Simulation summary

formula & symmetry & functional & atomic volume [A^3/atom] \\
\hline
B4 C3 Ti2 W2 & R3̄m, rhombohedral & r²SCAN & 9.3 \\